DFT results

We ran r2SCAN-D4/SMD//B3LYP-D4 on the aqueous cleavage of the B-O bond of B(OH)2-OSi(OH)3 (a cluster model of borosilicate glass) by water (helped by H2PO4⁻) (3 extra explicit H2O, [etchant] = 1 M, associative pathway) (remark: this method missed its lab check) and found that its ΔGPC relative to isolated reactants (T = 25 °C) is -9.6 kJ/mol.
When In on Al's site in Al7BN8 (space group Cm) (an ordered alloy, on the 4b site with 4 N neighbours at a mean 1.90 Å) is calculated with r2SCAN with HSE06 band edges (remark: a further charge may be stable), the most positive stable charge is 2 e.
When In,Ta-codoped polar orthorhombic ZrO2 (Pca2₁) with 6.25% In and 6.25% Ta on the cation sites (σ = 0, Zr28In2Ta2O64 SQS (one configuration), monodomain, direction 1 = longest axis, direction 3 = +P defined from the fluorite structure) is calculated with r2SCAN+rVV10 (remark: not checked against measurements), the piezoelectric coefficient e33 is -1.69 C/m², the piezoelectric coefficient e31 is -1.99 C/m², the piezoelectric coefficient e32 is -1.86 C/m², the piezoelectric coefficient e15 is -0.28 C/m² and the piezoelectric coefficient e24 is 0.72 C/m².
When gaseous In(O)H (name: hydridooxoindium) is calculated with ωB97M-V//ωB97X-D3(BJ) (remark: not checked against measurements; spin-contaminated), the anion VDE is 1.93 eV.
When the gas-phase reaction SnI4 + H2S → SnI3(SH) + HI is calculated with PBE0-D3(BJ) (remark: not checked against measurements), the reaction enthalpy ΔHr at T = 298 K is 46.7 kJ/mol and the entropy change of the reaction at 298 K and 1 bar is 23 J/(mol K).
We ran r2SCAN+rVV10 on the reaction C6H6O3P* + H* → PhPO3H2 at a full inhibitor layer of phenylphosphonic acid (bound by PhPO3H2 + OH* → PC6H6O3* + H2O; 3.6 per nm²) on OH-terminated amorphous Al2O3 (7.2 OH nm⁻²) (A = 1.11 nm² per cell) (remark: one patch of a glass that a learned potential made; the saddle may be that of another motion; the slab has a lower form) and found that its H–O separation at the saddle point for the bond that forms is 0.99 Å, its dTS(O–H) of the bond cleaved in the reaction is 1.81 Å and its lower bound on the magnitude of the imaginary vibrational frequency at the transition state is 227 cm^-1.
When orthorhombic NiTaB2 (space group Pnma) (at the r2SCAN equilibrium geometry, lattice constants ordered b < a < c) is calculated with r2SCAN+SOC + Boltzmann transport with a constant mean free path (remark: not checked against measurements), the transverse orbital magnetoresistance ratio averaged over three axes for field times mean free path of 100 T nm is 2.5 %, the transverse orbital magnetoresistance ratio averaged over three axes for field times mean free path of 1000 T nm is 53 %, the longitudinal orbital MR (three-axis average, field × mean free path = 100 T nm) is 0.47 % and the longitudinal orbital MR (three-axis average, field × mean free path = 1000 T nm) is 8.8 %.
When the surface reaction Ru(C2H5)Cl(CO)3* + H* → RuCl(CO)3* + C2H6* on the Al-terminated RuAl(100) surface is calculated with r2SCAN+rVV10//rev-vdW-DF2 (remark: this method puts whole depositions too far uphill), the reaction energy with each species adsorbed separately is -1.06 eV.
When HfCl4 adsorbed on a full inhibitor layer of trimethoxy(propyl)silane (bound by Si(nPr)(OMe)3 + H* → SiC5H13O2* + CH4O; 2.0 per nm²), less one molecule per cell, on OH-terminated amorphous TiO2 (4.1 OH nm⁻²) (A = 1.46 nm² per cell) is calculated with optB88-vdW//r2SCAN+rVV10 (remark: not checked against measurements; one patch of a glass that a learned potential made), the molecular adsorption energy (negative if bound) is -1.79 eV.
When the band of the rock of CH3 bonded to Si (mixed with the antisymmetric Si-C stretch of CH3 bonded to Si; the 3rd highest in wavenumber of 3 such; 3 modes per cell) at the reacting site after the step O-H* + SiMe3(NMe2) → O-SiMe3* + HNMe2 on dried amorphous SiO2, with strained, exposed Si and 1.4 free OH per nm² (1.5 nm² cell) is calculated with r2SCAN+rVV10 (remark: not checked against measurements; one small patch, and a learned potential made the glass; the product may have lower forms), the IR intensity per cell with the field normal to the surface is 2.0 km/mol.
We ran GGA-PBEsol on the Σ51 (551)[1-10] symmetric tilt grain boundary in CsCl-type NiAl (remark: not checked against measurements; the cut leaves faces that lie above the crystal's plain ones; may depend on the cell's size) and found that its W_sep (work of separation) is 2.92 J/m^2.
When MoCl5 adsorbed on a full inhibitor layer of HCOOH (bound by HCOOH → CHO2* + ½ H2; 7.2 per nm²), less one molecule per cell, on bare Mo(110) (1.54 nm² cell, gas at 10 Pa) is calculated with transition-state theory on rev-vdW-DF2//r2SCAN+rVV10 (remark: not checked against measurements; with estimated vibrations), the log10(equilibrium coverage) of the molecularly adsorbed species at 400 °C, as a fraction of sites and with reactions neglected is -0.1.
When the aqueous cleavage of the Ge-O bond of Ge(OH)3-OSiH3 (a cluster model of SiGe's oxide) by OH⁻ (3 further explicit waters, etchant at 1 mol/L, an alternative to the lowest path found, associative path) is calculated with DLPNO-CCSD(T)/CBS//B3LYP-D4 plus ωB97M-V/SMD solvation (remark: this method missed its lab check), the Gibbs energy of activation at 25 °C taken as the largest increase from the reactants or any preceding minimum is 49.0 kJ/mol.
When the aqueous SiH3-Cl + H2O reaction (Si-Cl cleavage) (extra explicit H2O: 3, medium: pure water, mechanism: associative) is calculated with ωB97M-V/SMD//B3LYP-D4 (remark: this method missed its lab check), the Gibbs energy change ΔG for forming the prereaction complex from the separated reactants at 25 °C is 20.1 kJ/mol, the free energy ΔG of the reaction intermediate referenced to infinitely separated reactants (adduct, 25 °C) is 13.9 kJ/mol, the Gibbs energy of the Si–Cl cleavage/H-transfer transition state TS2 at 25 °C relative to the reactants at infinite separation is 22.2 kJ/mol and the ΔGPC relative to isolated reactants (T = 25 °C) is -3.2 kJ/mol.
We ran HSE06 on r2SCAN geometries on a Ga atom (bonded to 5 O at 1.85 to 2.24 Å) in amorphous Ga2O3 (defect-free, quenched sample 3) (remark: such values missed their lab check; a learned potential made the glass; the sign means little, as η is near 1) and found that its nuclear quadrupole coupling constant C_Q of ⁷¹Ga is -16.5 MHz.
When the reaction SiH2Cl2(g) + H* → SiH2Cl* + HCl(g) (exchange with a surface group; the two bonds swap partners) at a surface C atom on 4H-SiC(000-1):H surface (in-plane supercell area of 0.98 nm²) is calculated with transition-state theory on RPBE//r2SCAN+rVV10 (remark: not checked against measurements), the common logarithm of the reaction rate in s⁻¹ per open site under 1 Torr of reactant gas at 1100 °C is -10.0, the common logarithm of the reaction rate in s⁻¹ per open site under 1 Torr of reactant gas at 1350 °C is -8.1 and the common logarithm of the reaction rate in s⁻¹ per open site under 1 Torr of reactant gas at 1600 °C is -6.6.